DFT results

## β-gallia, lanthanum dopant on a gallium site, Ga_oct site, q = 0
r2SCAN results
La off-site displacement Δr: 0.30 Å

## TiN(111), with a full layer of O in the places of the next N, and H on one O in three versus amorphous SiO2 with 4.1 OH per nm², initial uptake of MoCl5 after the inhibitor (dimethylamino)trimethylsilane (100 Pa; a layer with a one-molecule gap in each cell wherever it stays), precursor at 10 Pa
transition-state theory on r²SCAN+rVV10 (no better than guessing on published processes) results
remark: this method missed its lab check on sticking probabilities; first steps on ideal surfaces, not a film's selectivity; one patch of a glass that a learned potential made; the slab has a lower form; this approach missed its lab check on selectivity; uptake on oxidised TiN is rough
log10(rate on oxidised TiN / rate on SiO₂) at 250 °C: 6.2

## Si–Si oxidation reaction between the ClO⁻ anion and the Si(OH)₃–SiH₃ molecular cluster model of silicon in water, etchant conc. 1 M, single-step oxidation, 3 added explicit H₂O
LC-ωPBE-D3(BJ)/SMD//B3LYP-D4 results
remark: this method missed its lab check
ΔG of the reactant complex vs. separated reactants (25 °C): 14.1 kJ mol⁻¹
Gibbs energy of the transition state relative to the separated reactants (2 Si-O bonds form, Si-Si breaks and O-Cl breaks, 25 °C): 43.5 kJ/mol
G_rel of the product complex (25 °C, reference: infinitely separated reactants): -506.6 kJ mol⁻¹

## HfCl₄ on an isolated monolayer of WS₂, molecularly adsorbed at 0.72 per nm²
r²SCAN+rVV10 results
remark: not checked against measurements
adsorption energy, negative when adsorption is favourable: -0.44 eV